First-principles data

Q: What does HSE06 hybrid DFT give for ScTa3O6 [P63/mcm]?
A: The calculated Eg (direct) is 1.75 eV.

Task: estimate the HSE06 hybrid DFT result for Ga2La2PbBaO8 [#4].
Answer: calculated Eg (direct) 5.03 eV and calculated Eg^SOC 4.66 eV

Q: What does HSE06 hybrid DFT give for SnK2Cs3P3 [#14]?
A: The calculated Eg (direct) is 1.65 eV.

Task: estimate the HSE06 hybrid DFT result for InPbSeI [#160].
Answer: calculated Eg (direct) 1.00 eV and calculated Eg^SOC 0.45 eV

Q: What does r2SCAN meta-GGA give for Ta4K2O11 [#167] (without spin polarization)?
A: The calculated Eg (direct) is 4.00 eV.

Q: What does HSE06 hybrid DFT give for AlK5O4 [#61]?
A: The calculated Eg (direct) is 3.94 eV.

Task: estimate the HSE06 hybrid DFT result for Pt2PdS3 [#47].
Answer: calculated Eg (direct) 1.27 eV

Q: What does HSE06 hybrid DFT give for TaAgCs2Te4 [#70]?
A: The calculated Eg (direct) is 1.97 eV and the calculated Eg^SOC is 1.68 eV.